Calculated properties

B1 titanium carbide, Mg_{Ti} by DFT-PBEsol (remark: not checked against measurements) -> isotropic principal value of the elastic dipole (positive if it expands the crystal) 4.5 eV
indium zinc oxide (amorphous, 2 In per 1 Zn), O atom (bonded to 4 In; 3.00 Å from the defect) at an O vacancy holding one H (charge +1; as H on metal; the missing O was bonded to 3 In and 1 Zn; nearest metals In at 1.9 Å, In at 2.3 Å, In at 2.3 Å, Zn at 2.7 Å and In at 3.3 Å) by DFT (r2SCAN) (remark: such values missed their lab check; a learned potential made the glass) -> quadrupole coupling C_Q of ¹⁷O 2.46 MHz, field-gradient asymmetry η 0.64
monoclinic hafnium oxide, (F_{O} + Ca_{Hf}) complex, charge 0, spin 1/2, on the O site with 3 Hf at a mean 2.08 Å, about C1 symmetry, nucleus: O with 2 Hf at 2.04 to 2.12 Å, 1 O at 2.13 Å and 1 Ca at 2.35 Å, with the most spin by r2SCAN on HSE06 geometries (remark: this charge is never the stable one; in a test radical the isotropic part was over 25% off the all-electron value) -> isotropic ¹⁷O hyperfine coupling a -79.1 MHz, axial ¹⁷O hyperfine coupling b (A∥ = a + 2b) -91.7 MHz
gas-phase dissociative electron attachment e⁻ + InMe3(SMe2) → InMe3⁻ + Me2S by CCSD(T)//ωB97X-D3(BJ) (remark: not checked against measurements) -> thermochemical threshold energy at 0 K 0.30 eV
NH3-aided attack of water that breaks the Ge–Ge bond of the Ge cluster model Ge(GeH3)3-GeH3 in the aqueous phase, 3 more waters included explicitly, 1 mol dm⁻³ etchant, proceeds directly with no adduct by ωB97M-V/SMD//B3LYP-D4 (remark: this method missed its lab check; ωB97M-V's barriers for Ge and SiGe are far above those from measured etch rates) -> gas-phase electronic part of the Gibbs energy barrier at 25 °C 148.8 kJ/mol, continuum solvation part of the Gibbs energy barrier at 25 °C -40.9 kJ/mol, zero-point part of the Gibbs energy barrier at 25 °C -8.6 kJ/mol, thermal enthalpy part of the Gibbs energy barrier at 25 °C -0.7 kJ/mol, entropic (-TΔS) part of the Gibbs energy barrier at 25 °C 54.3 kJ/mol
hydroxylated wurtzite ZnO(0001), with 5.6 bridging OH per nm², reaction O-H* + BCl3 → O-BCl2* + HCl (first ligand exchange), calculated in a cell of 1.08 square nanometers by HSE06-D3(BJ)//r2SCAN+rVV10 (remark: r2SCAN+rVV10 missed its lab check on barriers; a barrierless path may exist; a higher saddle may lie on the way; other bonds change too; the polar slab has an unscreened field; the saddle may be that of another motion) -> activation barrier (from an intermediate) 1.77 eV, transition-state energy (relative to the separated reactants) -2.04 eV, reverse barrier (from an intermediate) 1.39 eV, overall barrier (largest rise from any state to a later one, desorption included) 2.24 eV
α-quartz silica in P3221, no. 154, (S_{O} + Ga_{Si}) complex, charge +2, spin 1/2, about C1 symmetry, nucleus: O with 2 Si at 1.59 to 1.63 Å, 3.85 Å from the atom with the most spin by hybrid DFT (HSE06) -> isotropic ¹⁷O hyperfine coupling a -3.06 MHz, axial ¹⁷O hyperfine coupling b (A∥ = a + 2b) -0.68 MHz, quadrupole coupling eQVzz/h of ¹⁷O -5.70 MHz, field-gradient asymmetry η 0.21, net spin on the atom (in its Voronoi cell) 0.003 electrons, net p spin on the atom (in its PAW sphere) 0.002 electrons
a-InGaZnO (In:Ga:Zn = 3:1:1), O atom (neighbours Zn at 1.98 Å (which has 5 O), Zn at 2.08 Å (6 O), In at 2.14 Å (5 O), In at 2.18 Å (5 O)), quenched, defect-free, sample ID 8, 1 eV broadening applied, energy calibrant: measured ZnO peak by LAK with a full core hole on r2SCAN geometries (remark: such values missed their lab check; a learned potential made the glass) -> onset of the O K-edge absorption (where the cross-section reaches 0.25 Mb) 531.46 eV, centroid of the O K-edge absorption (over 528 to 548 eV) 538.46 eV, peak energy of the O K-edge absorption (1st of 4 peaks) 534.1 eV, peak energy of the O K-edge absorption (2nd of 4 peaks) 536.8 eV, peak energy of the O K-edge absorption (3rd of 4 peaks) 542.0 eV, peak energy of the O K-edge absorption (4th of 4 peaks) 546.2 eV